With r²SCAN, we obtain for rhombohedral RbAgNi₂F₆ (rubidium silver nickel fluoride) in #155 a ρ_calc of 5.53 g cm⁻³, a decomposition energy (negative if stable) of 16 meV atom⁻¹ and a cohesive energy of 4.03 eV atom⁻¹. With r2SCAN+rVV10, we obtain for orthorhombic Tl₂Cu₂SnSe₄ (thallium copper tin selenide) in #72 a ρ_calc of 7.22 g cm⁻³, a decomposition energy (negative if stable) of 32 meV atom⁻¹ and a cohesive energy of 3.39 eV atom⁻¹. With r²SCAN, we obtain for triclinic Hg₆Ge₃Se₁₁ in #1 (no spin) a ρ_calc of 6.52 g cm⁻³ and a cohesive energy of 2.35 eV atom⁻¹. Calculations on orthorhombic AgCuO₂ (silver copper oxide) in #47 with PBE yield a ρ_calc of 6.37 g cm⁻³, a decomposition energy (negative if stable) of -26 meV atom⁻¹, a cohesive energy of 3.44 eV atom⁻¹ and a total DOS at the Fermi energy of 0.51 per eV per atom.